Simulation summary

HSE06-D3(BJ)//r2SCAN+rVV10 run on Si(111) capped by a monolayer of Cl, one on each topmost Si, etch step F(g) → F (on its neighbour Si), with the surface's Si-Si parted (the first reaction of F• near the Si-Si back bond of (*Si)2SiCl2; once the site has reacted with 1 Cl2), periodic surface cell, 1.15 nm² in area (remark: this method missed its lab check on barriers; a barrierless path may exist; an adsorbed atom starts beneath the surface; another bond may react more easily; includes the strain of a crowded layer; its electronic state is in doubt; semilocal DFT tends to lower or remove radicals' barriers; the etchant has already bound at the start; the saddle may be that of another motion) finished: activation energy from the initial state = 0.49 eV, TS energy relative to separated reactants = -1.99 eV
ωB97M-V//r2SCAN+rVV10 run on 4H-SiC(0001) slab with every top-layer silicon atom terminated by one hydrogen atom, reaction Si-H* + HfCl4 → Si-HfCl3* + HCl, 0.98 nm² of surface per supercell (remark: r2SCAN+rVV10 missed its lab check on barriers; on the hexagonally stacked one of this polytype's two terraces) finished: activation energy Ea referenced to the adsorbed state = 2.90 eV, TS energy relative to separated reactants = 2.49 eV
optB88-vdW//r2SCAN+rVV10 run on amorphous Si2N2O with 1.7 NH2, 3.4 OH and 3.4 NH per nm², reaction Ge2H6 → Ge2H5* + H* (with the H going to the surface's N or O, opening one of the surface's Si-N bonds), 1.18 nm² cell (remark: r2SCAN+rVV10 missed its lab check on barriers; an unconfirmed saddle; its edge-sharing tetrahedra may be unusually reactive; one patch of a glass that a learned potential made; the saddle may be that of another motion; the slab has a lower form) finished: activation energy Ea referenced to the adsorbed state = 1.58 eV, TS energy relative to separated reactants = 1.01 eV
rev-vdW-DF2//r2SCAN+rVV10 run on α-cristobalite SiO₂(101) with 4.9 single Si-OH groups per nm², reaction O-Hf(MeCp)2(OMe)* + NH3 → O-Hf(MeCp)2(NH2)* + MeOH (co-reactant's ligand exchange; following O-H* + Hf(MeCp)2Me(OMe) → O-Hf(MeCp)2(OMe)* + CH4; the grafted Hf is bonded to one O of the surface), slab model with a 1.63 nm² lateral cell (remark: r2SCAN+rVV10 missed its lab check on barriers; a higher saddle may lie on the way; a lower path may exist) finished: Ea (relative to the adsorbed state) = 1.40 eV, transition state energy with respect to the isolated reactants = 0.90 eV, barrier for the back reaction out of an intermediate = 0.96 eV
RPBE//r2SCAN+rVV10 run on amorphous Al₂O₃ with 7.2 F/nm², ligand transfer F* + SiCl4 → Cl* + SiFCl3, which hands Cl to a top Al atom (originally bonded to 2 O and 2 F), periodic surface cell, 1.11 nm² in area (remark: r2SCAN+rVV10 missed its lab check on barriers; one patch of a glass that a learned potential made; the surface is metastable, as it has a lower form) finished: activation energy Ea, referenced to the adsorbed state = 0.67 eV, TS energy relative to separated reactants = 0.88 eV, energy barrier of the back reaction from the adsorbed products = 0.74 eV, highest overall barrier between any state and a later state, with the desorption step counted = 0.88 eV
optB88-vdW//r2SCAN+rVV10 run on clean (0001) facet of Ru, reaction Ru(C6H6)(chd) → C12H13Ru* + H* (by C-H scission; Ru(C6H6)(chd) = (benzene)(1,3-cyclohexadiene)ruthenium), 1.01 nm² of surface per supercell (remark: r2SCAN+rVV10 missed its lab check on barriers; crowded by its periodic images; the adsorbed molecule has a nearly broken bond) finished: activation energy Ea referenced to the adsorbed state = 0.77 eV
optB88-vdW//r2SCAN+rVV10 run on clean (100) surface of Si₀.₅Ge₀.₅ with p(2×2) ordering of buckled dimers, reaction PH2(tBu) → PH2* + tBu* (PH2(tBu) = (tert-butyl)phosphine), 1.22 nm² of surface per supercell (remark: r2SCAN+rVV10 missed its lab check on barriers; a lower path may exist; one random arrangement of the alloy) finished: activation energy Ea referenced to the adsorbed state = 2.48 eV, TS energy relative to separated reactants = 0.87 eV
r2SCAN+rVV10 run on amorphous Si₃N₄ surface with 4.3 NH₂ nm⁻² and 4.3 NH nm⁻², reaction C2H2N3* + H2 → triazole + H* at a full inhibitor layer of 1,2,4-triazole (bound by triazole + NH2* → C2H2N3* + NH3; 3.4 per nm²), 1.16 nm² of surface per supercell (remark: this method missed its lab check on layers' densities and losses; its edge-sharing tetrahedra may be unusually reactive; one patch of a glass that a learned potential made; the slab has a lower form) finished: activation energy Ea referenced to the adsorbed state = 3.15 eV, TS energy relative to separated reactants = 3.04 eV, reaction energy from the separated reactants to the separated products = 0.89 eV